Computed values

Within LAK on r²SCAN geometries, an O atom (bonded to 2 Ga and 1 Zn; 2.94 Å from the defect) at an O vacancy holding one H (charge +1; as H on metal; the missing O was bonded to 2 Ga and 2 Zn; nearest metals Ga at 1.8 Å, Ga at 1.9 Å, Zn at 2.6 Å, Zn at 3.3 Å and Zn at 3.6 Å) in low-density amorphous structure of InGaZnO4 at 5.24 grams per cubic centimetre (remark: such values missed their lab check; a learned potential made the glass) is found to have an oxygen-17 quadrupolar coupling C_Q of 4.77 MHz.